DFT results

| Crystal | Symmetry | Case | experiment | Method | Remark | Electron effective mass [m0] |
|---|---|---|---|---|---|---|
| cubic GaSr2SbO6 | Fm-3m | -1% biaxial strain in the (110) plane | - | PBEsol | - | 0.21 |
| monoclinic SnSi5C6 | Cm | -3% biaxial strain in the (001) plane, other dimensions held | - | PBE | - | 0.29 |
| tetragonal SnTiBa2O6 | P4/mmm | -1.2% uniaxial strain along [001] | - | r2SCAN | - | 0.39 |
| In3GaO6 | R3 | - | - | PBEsol | - | 0.17 |
| orthorhombic CrO3 | Ama2 | +1% uniaxial strain along [100] | - | r2SCAN+D3(BJ) | doubtful | 7.83 |
| monoclinic HfGeN2 | C2/m | - | - | PBEsol | - | 0.41 |
| 8H-SiC | P6_3mc | - | SiC (phase not stated): electron mass 0.6 m_e (mean value) | PBEsol | - | 0.38 |
| tetragonal TiCdCu2Te4 | I-42m | +1% uniaxial strain along [110], other dimensions held | - | PBE | doubtful: the gap is so narrow that the bands may be inverted | 0.76 |
| monoclinic AlGaO3 | Cm | -3% biaxial strain in the (001) plane | - | PBE | - | 0.32 |
| triclinic Mo2GaLiO8 | P-1 | -3.6% biaxial strain in the (010) plane | - | PBEsol | - | 3.49 |
| orthorhombic AlGa2N3 | Imm2 | - | - | r2SCAN | - | 0.23 |
| tetragonal HfAl2PbO6 | P4/mmm | - | - | r2SCAN | - | 0.55 |